DFT results

Calculations on tetragonal Gd2MgO2Se2 (P4_2/nmc) with DFT-r2SCAN yield an average partial charge on gadolinium by Bader partitioning of 2.07 e, an average partial charge on magnesium by Bader partitioning of 1.64 e, an average partial charge on oxygen by Bader partitioning of -1.36 e and an average partial charge on selenium by Bader partitioning of -1.54 e.
Calculations on monoclinic LiScBr4 (P2/m) with r²SCAN+rVV10 yield an electron effective mass m* of 1.60 m0.
Calculations on orthorhombic Ni6SiB2 (Immm) with DFT-r2SCAN yield a heat of formation of -0.35 eV atom⁻¹.
With DFT-r2SCAN, we obtain for cubic Y4ZnSe3 (Pm-3m) a g(E_F) of 0.44 per eV per atom.